a free-standing α-PbO₂-type (Pbcn) TiO₂(100) slab with 6 cation layers (indexed in a 4.5 × 5.5 × 4.9 Å basis, double-sided H₂O adsorption, 3 per side per 27 Å² cell) was studied in LDA on r2SCAN+rVV10 geometries (remark: the same calculation in r2SCAN+rVV10 missed its lab check), where its E_surf (mean of both faces, relative to the crystal and free H2O at 0 K) equals -1.0 J/m^2 and its adsorption energy per H₂O relative to the bare film (negative if favorable) equals -1.376 eV. Within r2SCAN+rVV10, a free-standing Hf₀.₅Zr₀.₅O₂ slab (parent phase: polar orthorhombic Pca21, orientation: (010), cation layers: 6) (polarization along the c axis, alternating Hf/Zr layers, coverage of 2 H₂O per 27 Å² on each surface) (remark: this method missed its lab check) is found to have an E_surf (mean of both faces, relative to the crystal and free H2O at 0 K) of -0.1 J/m^2. a free-standing (100) film of 6 cation layers cut from rutile (P42/mnm) GeO2 (2×2 cell, with 5 H2O taken up on each face per 51 Å² cell) was studied in PBEsol on r2SCAN+rVV10 geometries (remark: the same calculation in r2SCAN+rVV10 missed its lab check), where its E_surf (mean of both faces, relative to the crystal and free H2O at 0 K) equals -0.5 J/m^2 and its adsorption energy per H₂O relative to the bare film (negative if favorable) equals -0.989 eV. an unsupported (111) nanosheet comprising 5 cationic layers of orthorhombic Pbcn-HfO₂ (Miller indices referred to a 4.9 × 5.7 × 5.2 Å cell, under +3% biaxial strain, clean surfaces) was studied in LDA on r2SCAN+rVV10 geometries (remark: not checked against measurements; it may have no barrier to the lower form; only metastable), where its E_surf (mean of both faces, relative to the equally strained crystal) equals 1.5 J/m^2, its total energy minus that of the strain-free bulk P21/c structure equals 772.1 meV per cation and its absolute difference in E_vac between the top and bottom surfaces equals 0.00 eV. Within HSE06 on r2SCAN+rVV10 geometries, an isolated slab with 6 metal-atom layers built from bulk P21/c ZrO₂ in the (010) orientation (27 Å² surface cell, each side modified by 1 × (−3 O, +2 N)) (remark: not checked against measurements) is found to have an E_surf (mean of both faces, relative to the crystal and free NH3 and H2O at 0 K) of 4.5 J/m^2, a formation energy relative to bulk monoclinic P21/c and gas-phase NH₃ and H₂O at 0 K of 1268.2 meV per cation, a formation energy from the clean slab per 2 N substituted for 3 O (NH₃ consumed, H₂O released, negative if exothermic) of 5.441 eV and a change in ionization potential relative to the bare film (from the bulk VBM, averaged over both surfaces) of -2.13 eV.